First-principles data

formula, symmetry, system, method, remark, result
Nb2WSi3Ge3, "C2, No. 5", -, AM05, -, N(E) within ~0.4 eV of EF 0.327 states/eV per atom
Sr2YRh4Sb3, P-4m2, "neutral Sb interstitial, 30-atom cell", r²SCAN+SOC, -, N(E) within ~0.4 eV of EF 0.569 states/eV per atom
LaTiSi, "P4/nmm, No. 129", -, TPSS, -, N(E) within ~0.4 eV of EF 1.226 states/eV per atom
Y3RhAg2Ga3, "P-62m, No. 189", -, DFT (r2SCAN), -, N(E) within ~0.4 eV of EF 0.704 states/eV per atom
MgMoFe4, "F-43m, No. 216", "Ti-for-Mo substitution, 1 in 4", DFT (LDA), doubtful, N(E) within ~0.4 eV of EF 1.067 states/eV per atom; spin polarization P close to the Fermi level -6.73 %; net magnetic moment of the simulation cell (spin only) 23.28 μB; maximum local spin moment 1.641 μB
Mg2Pd, "I4_1/amd, No. 141", "neutral Pd vacancy, 48-atom cell", DFT (r2SCAN), -, N(E) within ~0.4 eV of EF 0.379 states/eV per atom
Ca2MnNi4Ge3, C222, -, DFT-PBEsol, not the ground state, N(E) within ~0.4 eV of EF 0.710 states/eV per atom; spin polarization P close to the Fermi level -4.60 %; maximum local spin moment 3.302 μB
CaYCu2Ge2, "P-3m1, No. 164", "neutral Cu-on-Ge antisite defect, 24-atom cell", r²SCAN+SOC, -, N(E) within ~0.4 eV of EF 0.420 states/eV per atom
ScCo4Zn, "F-43m, No. 216", -, HSE12s, -, N(E) within ~0.4 eV of EF 0.272 states/eV per atom; spin polarization P close to the Fermi level 40.52 %; maximum local spin moment 2.089 μB
Ti2ZrMoC4, "R3m, No. 160", -, hybrid DFT (HSE06), -, N(E) within ~0.4 eV of EF 0.192 states/eV per atom
Sr2Mg2SiGe, "P4mm, No. 99", "neutral Si vacancy, 24-atom cell", HISS, -, N(E) within ~0.4 eV of EF 0.277 states/eV per atom
UCo3, "C2/m, No. 12", "Rh-for-Co substitution (site 1 of 3), 1 in 27", SCAN+rVV10, -, N(E) within ~0.4 eV of EF 1.484 states/eV per atom
HfCo5, "F-43m, No. 216", "neutral Co vacancy (16-fold site), 24-atom cell", MGGAC, -, N(E) within ~0.4 eV of EF 0.805 states/eV per atom; spin polarization P close to the Fermi level -53.46 %; net magnetic moment of the simulation cell (spin only) 28.24 μB; maximum local spin moment 1.882 μB
Ca3NiGa3, "P-1, No. 2", -, BLYP, -, N(E) within ~0.4 eV of EF 0.661 states/eV per atom
SrMnSb2, P4/nmm, "Sn substituting for Sb (8-fold site), 1 in 16", DFT-PBEsol, not the ground state, N(E) within ~0.4 eV of EF 0.745 states/eV per atom; spin polarization P close to the Fermi level -13.22 %; net magnetic moment of the simulation cell (spin only) 27.4 μB; maximum local spin moment 3.399 μB
TaRhNi4, "F-43m, No. 216", "neutral Rh-on-Ni antisite defect, 24-atom cell", DFT (LDA), -, N(E) within ~0.4 eV of EF 1.061 states/eV per atom